Simulation summary

formula  space group  case  theory  remark  result
CaMgAu2Al  I-4m2  -  HSEsol  -  mean density of states in a window of roughly ±0.2 eV centred on EF 0.453 states/eV per atom
BeZn3S4  P-43m  -  PET-OMat-S (machine-learned potential)  -  atomic volume 18.6 Å³/atom
Co2PdSn4  R-3m  +0.75% biaxial strain in the (0001) plane  MACE-MPA-0 (machine-learned potential)  -  lowest zone-centre optic mode frequency (negative when imaginary) 78.57 cm⁻¹
BaMgTe2  Cm  -  SevenNet-l3i5 (machine-learned potential)  -  atomic volume 34.8 Å³/atom
Ta5Nb3AlGaGe2  P1  -  r2SCAN meta-GGA  -  density 11.67 g/cm³; average nearest-neighbor distance 2.645 Å; lattice parameter along the a axis 5.150 Å; lattice constant b 6.274 Å; cell parameter along the c axis 6.276 Å; mean nearest-neighbour (NN) distance of tantalum for a coordination number of 15 3.070 Å
Mn3FeNi2  P4/mmm  -  r2SCAN meta-GGA  -  lowest zone-centre optic mode frequency (negative when imaginary) 143.0 cm⁻¹
Co3Ni  Pm-3m  at 3 GPa  DFT (PBEsol)  -  mean density of states in a window of roughly ±0.2 eV centred on EF 1.076 states/eV per atom; average Fermi velocity 2.925 10⁵ m/s; spin polarisation in the vicinity of the Fermi level -71.93 %; highest spin moment of any atom 1.640 μB
MgZnCd2Te2Se2  Cm  -  MACE-MPA-0 (machine-learned potential)  -  transverse sound velocity vt of the polycrystalline aggregate 1.780 km/s; elastic Debye temperature θD 189.3 K
Ti2Cu2Si2AsP  P4mm  -  PET-OMat-S (machine-learned potential)  -  C44 71.71 GPa; Poisson's ratio (Voigt–Reuss–Hill average) 0.265; longitudinal sound speed in the polycrystalline material 6.193 km/s; transverse sound velocity vt of the polycrystalline aggregate 3.502 km/s; elastic Debye temperature θD 478.5 K
Cu5Ga  Cmmm  +2% biaxial strain in the (001) plane  HSE06 hybrid DFT  -  atomic volume 12.4 Å³/atom
CdAlInO4  Imma  -  HSE06 hybrid DFT  doubtful  hole effective mass (harmonic mean over directions) 1.370 m_0
BaClBr  R-3m  -  r2SCAN meta-GGA  -  atomic volume 35.7 Å³/atom